Simulation summary

| Formula | Space group | Method | Average volume per atom [Å³/atom] |
|---|---|---|---|
| rhombohedral Ir3In4 | No. 166 | PBEsol | 18.3 |